Calculated properties

rVV10 predicts that Mo2S2SeTe (P3m1) (+1% biaxial strain in the (0001) plane, other dimensions held) (remark: without LO-TO splitting) has a top optical phonon of 402 cm⁻¹.

r2SCAN+D3(BJ) gives LiAsF4 (#12) (remark: without LO-TO splitting) a top optical phonon of 466 cm⁻¹.